Compound & Symmetry & Case & Method & Remark & Result \\
\hline
lutetium ruthenium boride LuRu$_3$B$_2$ & #191 & (0001) plane strained biaxially by -1.5% & WC & - & near-Fermi-level density of states (DOS, window half-width ≈ 0.2 eV) 0.607 states/eV per atom \\
B2 MgSc & - & same cell size and shape as MgLu & PBEsol & - & near-Fermi-level density of states (DOS, window half-width ≈ 0.2 eV) 1.256 states/eV per atom; average electron speed at the Fermi level 3.184 10⁵ m/s \\
In$_2$PSb & #156 & at p = 3 GPa & PBEsol & - & near-Fermi-level density of states (DOS, window half-width ≈ 0.2 eV) 0.046 states/eV per atom \\
ε-TiH2 & I4/mmm & - & WC & - & near-Fermi-level density of states (DOS, window half-width ≈ 0.2 eV) 0.381 states/eV per atom \\
Mo-W compound MoW$_3$ & #10 & - & r2SCAN+rVV10 & - & near-Fermi-level density of states (DOS, window half-width ≈ 0.2 eV) 0.421 states/eV per atom; average electron speed at the Fermi level 8.098 10⁵ m/s \\
lead strontium niobium oxide PbSrNb$_2$O$_6$ & #123 & (001) plane strained biaxially by +2.4% & WC & - & near-Fermi-level density of states (DOS, window half-width ≈ 0.2 eV) 0.321 states/eV per atom \\
NaTl-type LiGa & - & - & PBEsol & - & near-Fermi-level density of states (DOS, window half-width ≈ 0.2 eV) 0.175 states/eV per atom; average electron speed at the Fermi level 5.129 10⁵ m/s \\
W-Mo-Al compound WMo$_2$Al & #40 & - & LDA & - & near-Fermi-level density of states (DOS, window half-width ≈ 0.2 eV) 0.443 states/eV per atom \\
SnIn2Te4 & R-3m & - & LDA (VWN) & - & near-Fermi-level density of states (DOS, window half-width ≈ 0.2 eV) 0.356 states/eV per atom \\
Pd-Au compound PdAu & #166 & (0001) plane strained biaxially by +0.5% & SCAN & - & near-Fermi-level density of states (DOS, window half-width ≈ 0.2 eV) 0.609 states/eV per atom; average electron speed at the Fermi level 5.308 10⁵ m/s \\
LaCu & Pm-3m & - & r2SCAN+rVV10 & - & near-Fermi-level density of states (DOS, window half-width ≈ 0.2 eV) 0.779 states/eV per atom; average electron speed at the Fermi level 5.674 10⁵ m/s \\
Pt-Cu-Al compound PtCu$_2$Al & #12 & uniaxially strained by +2% along [100] & PBE & - & near-Fermi-level density of states (DOS, window half-width ≈ 0.2 eV) 0.302 states/eV per atom; average electron speed at the Fermi level 8.288 10⁵ m/s; E$_{strained}$ − E$_{unstrained}$ 1.659 meV per atom; σ (uniaxial, tension positive) 1.984 GPa \\
V-Sn compound VSn$_2$ & #181 & uniaxially strained by +1.2% along [0001] & PBEsol & - & near-Fermi-level density of states (DOS, window half-width ≈ 0.2 eV) 0.713 states/eV per atom; spin polarization around the Fermi energy 30.03 %; maximum spin magnetic moment on a single atom 0.532 μB; E$_{strained}$ − E$_{unstrained}$ 1.686 meV per atom; σ (uniaxial, tension positive) 2.201 GPa \\
chromium molybdenum nitride CrMoN$_2$ & #164 & - & PW91 & - & near-Fermi-level density of states (DOS, window half-width ≈ 0.2 eV) 0.654 states/eV per atom; average electron speed at the Fermi level 4.487 10⁵ m/s \\
lithium lead tin sulfide Li$_2$PbSnS$_5$ & #156 & - & LDA & - & near-Fermi-level density of states (DOS, window half-width ≈ 0.2 eV) 0.240 states/eV per atom \\
NbVO4 & Cmmm & - & revTPSS & - & near-Fermi-level density of states (DOS, window half-width ≈ 0.2 eV) 0.515 states/eV per atom; spin polarization around the Fermi energy 93.04 %; maximum spin magnetic moment on a single atom 1.719 μB \\
ScB$_4$P$_5$ & #160 & - & r²SCAN & - & near-Fermi-level density of states (DOS, window half-width ≈ 0.2 eV) 0.295 states/eV per atom \\
LaO & Fm-3m & - & PBE & - & near-Fermi-level density of states (DOS, window half-width ≈ 0.2 eV) 0.519 states/eV per atom; average electron speed at the Fermi level 6.823 10⁵ m/s \\
L10 MnGa & #123 & - & r²SCAN & - & near-Fermi-level density of states (DOS, window half-width ≈ 0.2 eV) 0.433 states/eV per atom; average electron speed at the Fermi level 5.982 10⁵ m/s; spin polarization around the Fermi energy -29.22 %; maximum spin magnetic moment on a single atom 2.932 μB \\
TiOF & #166 & (0001) plane strained biaxially by -1% & PBEsol & - & near-Fermi-level density of states (DOS, window half-width ≈ 0.2 eV) 0.723 states/eV per atom; spin polarization around the Fermi energy 96.42 %; maximum spin magnetic moment on a single atom 0.905 μB; E$_{strained}$ − E$_{unstrained}$ 1.535 meV per atom; direction-averaged in-plane stress σ$_{ip}$ (positive for tension) -2.249 GPa \\
Nb-Ta compound NbTa & #123 & same cell size and shape as HfTa & AM05 & - & near-Fermi-level density of states (DOS, window half-width ≈ 0.2 eV) 1.408 states/eV per atom; average electron speed at the Fermi level 4.612 10⁵ m/s \\
Ag-Au-Cu-Al compound AgAuCu$_3$Al$_5$ & #8 & - & PBE & - & near-Fermi-level density of states (DOS, window half-width ≈ 0.2 eV) 0.226 states/eV per atom \\
NbSiC$_2$ & #156 & (0001) plane strained biaxially by +2% & LDA (VWN) & - & near-Fermi-level density of states (DOS, window half-width ≈ 0.2 eV) 0.323 states/eV per atom \\
Si3C2Ge & P3m1 & - & WC & - & near-Fermi-level density of states (DOS, window half-width ≈ 0.2 eV) 0.197 states/eV per atom \\
calcium phosphide CaP$_6$ & #221 & - & LDA & - & near-Fermi-level density of states (DOS, window half-width ≈ 0.2 eV) 0.418 states/eV per atom \\
Cr$_4$TiCN$_4$ & #156 & - & PBE & doubtful & near-Fermi-level density of states (DOS, window half-width ≈ 0.2 eV) 0.624 states/eV per atom \\
lithium titanium oxide LiTi$_3$O$_4$ & #65 & at p = 5 GPa & PBE+U & - & near-Fermi-level density of states (DOS, window half-width ≈ 0.2 eV) 0.359 states/eV per atom \\
FeCoNi2B2 & Fmm2 & -2.4% uniaxial strain along [010] & PBEsol & - & near-Fermi-level density of states (DOS, window half-width ≈ 0.2 eV) 0.952 states/eV per atom; spin polarization around the Fermi energy -35.23 %; maximum spin magnetic moment on a single atom 1.601 μB; E$_{strained}$ − E$_{unstrained}$ 4.355 meV per atom; σ (uniaxial, tension positive) -7.207 GPa \\
purple plague (AuAl$_2$) & - & - & PBEsol & - & near-Fermi-level density of states (DOS, window half-width ≈ 0.2 eV) 0.301 states/eV per atom; average electron speed at the Fermi level 11.01 10⁵ m/s; direction-averaged Drude plasma frequency 7.603 eV; bulk resistivity × MFP, directional mean 10.20 10⁻¹⁶ Ω m² \\
tantalum niobium molybdenum carbide Ta$_2$NbMoC$_2$ & #156 & - & PBEsol & - & near-Fermi-level density of states (DOS, window half-width ≈ 0.2 eV) 0.339 states/eV per atom \\
tantalum tungsten nitride Ta$_3$W$_2$N$_5$ & #38 & - & LDA & - & near-Fermi-level density of states (DOS, window half-width ≈ 0.2 eV) 0.344 states/eV per atom \\
scandium bismuth iron oxide ScBiFe$_2$O$_6$ & #12 & - & r²SCAN & - & near-Fermi-level density of states (DOS, window half-width ≈ 0.2 eV) 0.323 states/eV per atom; spin polarization around the Fermi energy -30.39 %; maximum spin magnetic moment on a single atom 2.680 μB \\